Q: What does PBEsol give for MgIr4 (I4/m)?
A: The min. optical phonon freq. at Γ (imag. as negative) is 139.8 cm-1.

Task: estimate the SevenNet-0 (machine-learned potential) result for Mg2SeTe (P4/mmm).
Answer: min. optical phonon freq. at Γ (imag. as negative) 10.71 cm-1

Q: What does PET-MAD-S 1.6 (machine-learned potential) give for Mg2Ti4CN (P-3m1)?
A: The min. optical phonon freq. at Γ (imag. as negative) is 59.42 cm-1.

Task: estimate the MACE-MPA-0 (machine-learned potential) result for V2Mo5 (C2/m).
Answer: min. optical phonon freq. at Γ (imag. as negative) 134.6 cm-1

Task: estimate the PET-OMat-S (machine-learned potential) result for Sc4TiSb5 (I4/mmm).
Answer: min. optical phonon freq. at Γ (imag. as negative) 39.72 cm-1

Q: What does PBEsol give for cadmium stannate (Cd2SnO4) (C2/m)?
A: The min. optical phonon freq. at Γ (imag. as negative) is 72.86 cm-1.

Task: estimate the PBEsol result for Ti4W (P2_1/m).
Answer: min. optical phonon freq. at Γ (imag. as negative) 57.78 cm-1

Q: What does PBEsol give for LaRh2B2N (I4/mmm)?
A: The min. optical phonon freq. at Γ (imag. as negative) is 116.3 cm-1.

Task: estimate the PET-OMat-S (machine-learned potential) result for Ti5VIr6 (Immm).
Answer: min. optical phonon freq. at Γ (imag. as negative) 71.01 cm-1

Q: What does PBEsol give for Mn8Co (I4/mmm) (remark: not the ground state; doubtful)?
A: The min. optical phonon freq. at Γ (imag. as negative) is 124.9 cm-1.

Q: What does MACE-MPA-0 (machine-learned potential) give for K2Pd2CoS4 (Fmmm)?
A: The min. optical phonon freq. at Γ (imag. as negative) is 62.71 cm-1.

Task: estimate the PBEsol result for TaAu5 (Amm2).
Answer: min. optical phonon freq. at Γ (imag. as negative) 38.82 cm-1

Q: What does PBEsol give for BaFeO6I (P312) (remark: not the ground state)?
A: The min. optical phonon freq. at Γ (imag. as negative) is 92.08 cm-1.

Task: estimate the PBEsol result for WTiO4 (I4_1md).
Answer: min. optical phonon freq. at Γ (imag. as negative) 134.2 cm-1

Task: estimate the PET-OMat-S (machine-learned potential) result for CsBiSTe (R3m).
Answer: min. optical phonon freq. at Γ (imag. as negative) 38.37 cm-1

Task: estimate the PET-MAD-S 1.6 (machine-learned potential) result for Al5As3Sb2 (R3m).
Answer: min. optical phonon freq. at Γ (imag. as negative) 41.82 cm-1

Task: estimate the PET-OMat-S (machine-learned potential) result for GdPt2Ge2 (P4/nmm).
Answer: min. optical phonon freq. at Γ (imag. as negative) 46.69 cm-1

Task: estimate the PBEsol result for BaSr3S4 (P4/mmm).
Answer: min. optical phonon freq. at Γ (imag. as negative) 52.90 cm-1

Task: estimate the PET-OMat-S (machine-learned potential) result for Hf2Co4Ga3 (C2/m).
Answer: min. optical phonon freq. at Γ (imag. as negative) 66.61 cm-1

Q: What does PBEsol give for MoPd12 (Im-3)?
A: The min. optical phonon freq. at Γ (imag. as negative) is 78.74 cm-1.

Q: What does PBEsol give for Ba4PbAt4 (C2/m)?
A: The min. optical phonon freq. at Γ (imag. as negative) is 21.35 cm-1.

Q: What does PBEsol give for CaLa2ZrO6 (R-3)?
A: The min. optical phonon freq. at Γ (imag. as negative) is 88.89 cm-1.

Q: What does rVV10 give for ZrS2Br2 (C2/m)?
A: The min. optical phonon freq. at Γ (imag. as negative) is 60.77 cm-1.

Q: What does PBEsol give for Ca2Mg3Zn (P6_3/mmc)?
A: The min. optical phonon freq. at Γ (imag. as negative) is 64.62 cm-1.